Computed values

Calculations on barium tantalum sulfide (BaTaS₃) [P6₃/mmc, hexagonal] with r2SCAN meta-GGA yield an elastic modulus c11 of 88.2 GPa, an elastic modulus c12 of 35.1 GPa, an elastic modulus c13 of 22.0 GPa, an elastic modulus c33 of 166 GPa and an elastic modulus c44 of 0.1 GPa.